DFT results

Pd5Al3 (space group Pbam), (010) surface
functional: r²SCAN
E$_{surf}$: 1.76 J/m2

(310) Ru$_{4}$PrB$_{4}$ surface (space group No. 86)
functional: r²SCAN
E$_{surf}$: 2.26 J/m2

NF3 (space group R3c), (10-17) surface, another cut
functional: r2SCAN+rVV10
remark: may be polar
E$_{surf}$: 0.62 J/m2

(10$\bar{1}$) Ga$_{2}$Hg$_{3}$Ag$_{2}$S$_{2}$Cl$_{6}$ surface (space group No. 2)
functional: r²SCAN
E$_{surf}$: 0.07 J/m2

Sc3Ni2AuSnSb2 (space group P3m1), (11-21) surface, no spin
functional: r²SCAN
E$_{surf}$: 1.46 J/m2

(0001) B$_{6}$TeO$_{12}$ surface (space group No. 148)
functional: r²SCAN
remark: may be polar
E$_{surf}$: 0.75 J/m2

(211) B$_{2}$AsP surface (space group No. 115)
functional: r2SCAN+rVV10
remark: may be polar
E$_{surf}$: 2.06 J/m2

Ca2Fe2N3 (space group C2/m), (100) surface
functional: r²SCAN
E$_{surf}$: 0.95 J/m2